Computed values

* AuAg2 (space group I4/mmm, #139): DFT-LDA density of states within about 0.4 eV of the Fermi energy 0.273 states/eV per atom
* NbMoSeTe3 (space group P3m1, #156), Ta_{Nb}, on 1 of 4 sublattice sites: DFT (PBEsol) density of states within about 0.4 eV of the Fermi energy 0.541 states/eV per atom, cell spin magnetic moment 0.000 μB, largest local spin magnetic moment μ_spin 0.000 μB
* Nb4O5 (space group P42/nmc), Fe substituting for Nb, 1 in 16: DFT (PBEsol) density of states within about 0.4 eV of the Fermi energy 0.333 states/eV per atom, spin polarisation near the Fermi level 5.59 %, cell spin magnetic moment 2.224 μB, largest local spin magnetic moment μ_spin 2.677 μB
* HfTi2Ni2Si3 (space group Pm, #6), Cu_{Ni} (5-fold site), on 1 of 8 sublattice sites: HISS density of states within about 0.4 eV of the Fermi energy 0.411 states/eV per atom
* orthorhombic PtSi (space group Pnma), Pd substituting for Pt, 25% Pd: DFT (PBEsol) density of states within about 0.4 eV of the Fermi energy 0.253 states/eV per atom
* TaNb2MoCo12 (space group I4mm, #107), neutral Mo_{Nb} (site 1 of 2), periodic cell with 32 atoms: SOGGA density of states within about 0.4 eV of the Fermi energy 0.997 states/eV per atom
* L12 TaCo3 (space group Pm-3m, #221), Pb_{Ta}, on 1 of 8 sublattice sites: r2SCAN meta-GGA density of states within about 0.4 eV of the Fermi energy 0.892 states/eV per atom
* In2Au2Sn3 (space group I4mm, #107): r2SCAN meta-GGA density of states within about 0.4 eV of the Fermi energy 0.389 states/eV per atom
* IrCu7 (space group Fm-3m, #225), Ni_{Cu} (next to 10 Cu and 2 Ir), on 1 of 28 sublattice sites: BEEF-vdW density of states within about 0.4 eV of the Fermi energy 0.526 states/eV per atom
* In6N2P3Sb (space group Pm, #6), neutral In_{P} (site 1 of 3), periodic cell with 24 atoms: HSEsol density of states within about 0.4 eV of the Fermi energy 0.203 states/eV per atom
* Mg2Pd3Sn2 (space group R3m, #160), Ag_{Pd} (site 2 of 3), on 1 of 12 sublattice sites: optB86b-vdW density of states within about 0.4 eV of the Fermi energy 0.380 states/eV per atom
* Ag2Cu (space group P4/nmm, #129), Pt_{Ag} (13-fold site), on 1 of 16 sublattice sites: HSE06 hybrid DFT density of states within about 0.4 eV of the Fermi energy 0.237 states/eV per atom